Simulation summary

At the ωB97X-D3(BJ) level, the gas-phase silylation NbH3Cp2 + SiH4 → NbH2(SiH3)Cp2 + H2 shows a new Nb–Si bond length in the first product of 2.55 Å, a Mayer's bond order for the new niobium-silicon bond in the first-listed product of 0.87, a Nb Hirshfeld charge (first product) of 0.39 e, a length of the new H-H bond in the second product of 0.76 Å and a bond order (Mayer) of the H-H bond created in the second product of 1.00.